Calculated properties

With r2SCAN+U, we obtain for CsCu3Co4Ge2O12 (C2/m, no. 12) a maximum local moment m_max of 1.01 μB and a magnetization of 0.00 T.

Calculations on Mg20Zr9WO40 (C2/m, no. 12) with r2SCAN (remark: the magnetic order is undecided) yield a maximum local moment m_max of 0.90 μB and a magnetization of 0.03 T.

With r2SCAN, we obtain for Mn4Fe10Si4Bi5 (Cmmm) a maximum local moment m_max of 3.42 μB, a magnetization of 1.20 T, an abs((N_↑ − N_↓)/(N_↑ + N_↓)) at E_F of 30 % and an energy advantage of parallel spin alignment over the best alternative arrangement of 12 meV per magnetic atom.

Calculations on Cr5Si (Cmmm, no. 65) with r2SCAN yield a maximum local moment m_max of 2.23 μB, a magnetization of 0.00 T, an abs((N_↑ − N_↓)/(N_↑ + N_↓)) at E_F of 0.00 % and an energy advantage of parallel spin alignment over the best alternative arrangement of -115 meV per magnetic atom.